Simulation summary

According to r²SCAN, from the Fermi surface, Ga3RuY (space group Pm-3m) has an average Drude plasma frequency of 3.45 eV.
At the r²SCAN, from the Fermi surface level, CuSi4Zr2 (space group Cmcm) shows an average Drude plasma frequency of 3.34 eV.
According to r²SCAN, from the Fermi surface, Sc5Tl3 (space group I4/mcm) has an average Drude plasma frequency of 1.71 eV.
At the r²SCAN+rVV10, from the Fermi surface level, AlNiZr (space group P-62m) shows an average Drude plasma frequency of 2.86 eV.
At the r²SCAN+rVV10, from the Fermi surface level, La4H9 (space group I4/mmm) shows an average Drude plasma frequency of 2.72 eV.
At the r²SCAN+rVV10, from the Fermi surface level, ThAl (space group Cmcm) shows an average Drude plasma frequency of 3.67 eV.
At the r²SCAN+rVV10, from the Fermi surface level, ILa2Ni2 (space group P-6m2) shows an average Drude plasma frequency of 2.43 eV.
According to r²SCAN+rVV10, from the Fermi surface, LuCoC2 (space group Amm2) has an average Drude plasma frequency of 2.64 eV.